First-principles data

Formula, Space group, Case, Method, Calculated largest energy gap near the Fermi level [eV], Calculated gap between the highest occupied and lowest unoccupied levels [eV], lab value
tetragonal strontium hafnate, "I4/mcm, no. 140", -, HSE06 hybrid DFT, 5.705, 5.705, "SrHfO3 (cubic perovskite, Pm-3m): band gap 6.1 eV"
Na₂ScO₆I, "R3̄, no. 148", "Br_I center, 1 out of 4", HSE06 hybrid DFT, 3.073, 3.073, -
Ca₇CuPt₂O₁₂, "C2, no. 5", "Ir_Pt center, 1 out of 4", GGA-PBEsol, 1.492, 0.113, -
Cd3HgS3Se, Amm2, "Te substituting for Se, 1 in 4", HSE06 hybrid DFT, 1.145, 1.145, -